First-principles data

formula, symmetry, theory, result
ZnSbAsO6, P-31c, r2SCAN shifted to the HSE06 gap, refractive index at 589 nm (across c) 1.99; refractive index at 589 nm (along c) 1.91
Ba2 In3 Sr2, R-3m, r²SCAN, log moment slope with log volume 0.85; hydrostatic bulk modulus 19.7 GPa
Ag4 Sr3 Y1, P4/mmm, r²SCAN, resistivity times mean free path along worst axis 15.7 ×10⁻¹⁶ Ω m²
Al1 Ta3 Te6, Pnma, r2SCAN+rVV10, "electrons per atom (filled shells, Al 3p) 2.2; electrons per atom (filled shells, Ta 5d) 4.1; band centre from the Fermi level (filled shells, Ta 5d) -2.27 eV; electrons per atom (filled shells, Te 5s) 1.8; band centre from the Fermi level (filled shells, Te 5s) -11.21 eV; electrons per atom (filled shells, Te 5p) 4.2"